DFT results

Task: estimate the GAM result for orthorhombic ZrSc₂Pt₃Pd₃In₃ (Imm2, #44) (remark: doubtful: the cell and its end members may not have kept one structure).
Answer: ΔH_mix relative to ScPtPdIn (F4̄3m) and ZrPtPdIn (F4̄3m) 1.537 meV atom⁻¹